TaW3S7Se (space group Cm), Br dopant on a S site (site 2 of 7), 1 in 14 by SG4 (remark: doubtful: the average over energy may be far from the value at the Fermi level itself, and can even change the other way) => D(E) averaged from about 0.4 eV below to about 0.4 eV above E_F 0.224 states/eV per atom
ordered AlAs0.5Sb0.5 (space group P3m1) by vdW-DF3-opt1 => effective mass of electrons 0.20 m_0
TaNbMnB4 (space group Imm2) by MACE-MPA-0 (machine-learned potential) => lowest q = 0 optical phonon frequency ν_opt (minus sign if imaginary) 152.9 1/cm
TiO2-B, P dopant on an O site (site 2 of 4), 1 in 24 by DD-r²SCANH => computed widest gap in the density of states around E_F 2.267 eV, computed energy gap between occupied and unoccupied states 2.267 eV, total spin moment m_s of the cell 1 μ_B, max. atomic spin moment m_s 0.397 μ_B [measured: TiO2 (TiO2 (B), C2/m): band gap = 3.0 eV (n-type)]
Pb2Cd2SSe3 (space group P1), neutral missing Se atom (site 1 of 3), 32-atom cell by r²SCAN+rVV10 => computed widest gap in the density of states around E_F 1.166 eV, computed energy gap between occupied and unoccupied states 1.166 eV
CoPt3 (space group Pm-3m), Ni substituting for Co, 1 in 8 by DFT-HSE06 (remark: doubtful: the cells may be in different spin or electronic states, so their differences needn't come from the stated change) => total spin moment m_s of the cell 23.96 μ_B
ordered AlP0.8Sb0.2(100) surface (space group I-4), 8.8 Å film by DFT-PBEsol => electron affinity 4.52 eV
ZrCrB (space group P4/nmm), neutral missing Cr atom, 24-atom cell, from the pure elements by DFT-HSE06 (remark: doubtful: it includes the strain energy of another functional's geometry) => formation enthalpy 2.67 eV